YCuS2 (space group P3m1) by DFT-LDA -> hole mass (harmonic mean over directions) 0.373 m_e, shear modulus (Hill average) 40.77 GPa, Young's modulus (Hill average) 106.8 GPa, elastic constant C11 163.6 GPa, elastic constant C12 56.46 GPa